{"compound": "MgHf2Ir3", "space_group": "P4/mmm", "system": "(110) surface, 8.9 Å film", "method": "r2SCAN+rVV10", "γ_surf [J/m²]": 2.23}
{"compound": "Bi2Ag2O2SSe", "space_group": "No. 99", "system": "Te-for-S substitution (Te_S), 1 in 4", "method": "r2SCANh", "calculated width of the largest electronic gap close to EF [eV]": 1.310, "calculated HOMO-LUMO energy gap ΔEHL [eV]": 1.310}
{"compound": "tetragonal WO3", "space_group": "No. 130", "method": "BEEF-vdW", "calculated width of the largest electronic gap close to EF [eV]": 1.085, "calculated HOMO-LUMO energy gap ΔEHL [eV]": 1.085, "observed": "WO3 (P21/c): band gap = 2.7 eV (indirect)"}
{"compound": "Y8MgS4", "space_group": "No. 12", "system": "neutral interstitial C (C_i), 26-atom cell, from the pure elements", "method": "PET-MAD-S 1.6 (machine-learned potential)", "defect formation enthalpy ΔHf [eV]": -1.12}
{"compound": "2H β-GaSe", "system": "Pd-for-Ga substitution (Pd_Ga), 1 in 16", "method": "r2SCAN+D3(BJ)", "remark": "doubtful: the moment doesn't fit the electron count, so bands are partly filled on this k-mesh", "total spin magnetic moment of the cell [μ_B]": 0.778, "highest spin magnetic moment among all atomic sites [μ_B]": 0.290}
{"compound": "CuAsSe2", "space_group": "Pna21", "method": "DFT (LDA)", "remark": "doubtful: it includes the strain energy of another functional's geometry", "ΔEf [eV atom⁻¹]": 0.05, "observed": "CuAsSe2 (phase not stated): formation enthalpy = -73.8 kJ/mol (298 K, EMF)"}
{"compound": "TiTa2NbC4", "space_group": "I-4m2", "system": "(100) surface, 11.0 Å film", "method": "DFT-r2SCAN", "E_vac − EF [eV]": 3.57}
{"compound": "Hf2NbZr3GeSi2", "space_group": "Amm2", "method": "PET-MAD-S 1.6 (machine-learned potential)", "average volume per atom [Å³/atom]": 19.1}
{"compound": "SbTeSe", "space_group": "No. 12", "method": "DFT (LDA)", "calculated HOMO-LUMO energy gap ΔEHL [eV]": 0.025}
{"compound": "AlCoIrTi", "space_group": "No. 99", "system": "Cu-for-Ir substitution (Cu_Ir), 1 in 8", "method": "DFT-PBEsol", "mean density of states in a window of roughly ±0.4 eV centred on EF [states/eV per atom]": 0.683}
{"compound": "Zr3Ti3Ge2P", "space_group": "P-62m", "method": "TM", "mean density of states in a window of roughly ±0.4 eV centred on EF [states/eV per atom]": 0.480}
{"compound": "Zn2KCsAs2", "space_group": "No. 164", "system": "(11-20) facet, 10.5 Å film", "method": "DFT-HSE06", "ionisation energy [eV]": 3.89}
{"compound": "InCuSc", "space_group": "No. 189", "system": "(10-10) facet, 12.7 Å film", "method": "DFT-HSE06", "remark": "doubtful: it includes the strain energy of another functional's geometry", "γ_surf [J/m²]": 1.50}
{"compound": "AlBN2", "space_group": "No. 7", "system": "(010) facet, 11.3 Å film", "method": "DFT-HSE06", "nearest-neighbor distance averaged over all atoms [Å]": 1.557, "z_max − z_min of the slab's atomic positions [Å]": 9.545, "shortest interatomic contact [Å]": 1.451}
{"compound": "ZrRb2Cl4Br2", "space_group": "No. 87", "system": "(101) facet, 6.0 Å film", "method": "DFT-HSE06", "E_vac − E_CBM [eV]": 2.99}
{"compound": "Y5Ge3", "space_group": "No. 69", "method": "DFT (LDA)", "mean density of states in a window of roughly ±0.4 eV centred on EF [states/eV per atom]": 1.001}